First-principles data

With hybrid DFT (HSE06), we obtain for monoclinic ThSnS$_3$ (P2$_1$/m, no. 11) an E$_{form}$ of -1.4 eV/atom.
With PET-MAD-S 1.6 (machine-learned potential), we obtain for rhombohedral Mg$_2$Hg$_2$SSe$_3$ (R3m, no. 160) an E$_{form}$ of -0.9 eV/atom.
Calculations on orthorhombic Ta$_2$Zn$_3$Al$_3$ (Pmmm, no. 47) with PET-OMat-S (machine-learned potential) yield an E$_{form}$ of -0.2 eV/atom.
With PET-OMAD-S+D3(BJ) (machine-learned potential), we obtain for monoclinic C$_7$H$_5$As (Pc, no. 7) an E$_{form}$ of 0.4 eV/atom.
With hybrid DFT (HSE06), we obtain for monoclinic Ag$_3$ReF$_7$ (Cm, no. 8) (remark: doubtful: it includes the strain energy of another functional's geometry) an E$_{form}$ of -1.6 eV/atom.
With DFT-PBEsol, we obtain for rhombohedral SrCoF$_6$ (R-3m, no. 166) (remark: doubtful) an E$_{form}$ of -2.6 eV/atom.
Calculations on CsInI3 (R-3) with DFT-PBEsol yield an E$_{form}$ of -1.1 eV/atom.
With DFT-PBE, we obtain for rhombohedral CaMg$_2$Co$_6$Ni$_3$ (R-3m, no. 166) an E$_{form}$ of 0.0 eV/atom.
Calculations on rhombohedral SnSi$_6$C$_3$ (R3m, no. 160) with mBEEF (remark: doubtful: it includes the strain energy of another functional's geometry) yield an E$_{form}$ of 0.2 eV/atom.
Calculations on tetragonal U$_2$Pt$_2$In (P4/mbm, no. 127) with DFT (LDA) (remark: not the ground state) yield an E$_{form}$ of -0.4 eV/atom.
With hybrid DFT (HSE06), we obtain for orthorhombic Cs$_2$CdTe$_2$ (Ibam, no. 72) an E$_{form}$ of -1.0 eV/atom.
With PET-OMAD-S (machine-learned potential), we obtain for tetragonal Ta$_4$Mo$_3$ (I4mm, no. 107) an E$_{form}$ of -0.1 eV/atom.
Calculations on tetragonal Nb$_2$Co$_4$AlGa (I-4m2, no. 119) with DFT (r2SCAN) (remark: doubtful: a missing or small moment may come from starting with too little spin, or none) yield an E$_{form}$ of -0.2 eV/atom.
Calculations on tetragonal MnCo$_2$Pd$_9$ (P4/mmm, no. 123) with hybrid DFT (HSE06) yield an E$_{form}$ of -0.4 eV/atom.
Calculations on CoPd2CuSn4 (P3m1) with AM05 (remark: doubtful: it includes the strain energy of another functional's geometry) yield an E$_{form}$ of -0.3 eV/atom.
With HSE06+D3(BJ), we obtain for Pt3S3Se2Te (P3m1) (remark: doubtful: it includes the strain energy of another functional's geometry) an E$_{form}$ of 0.1 eV/atom.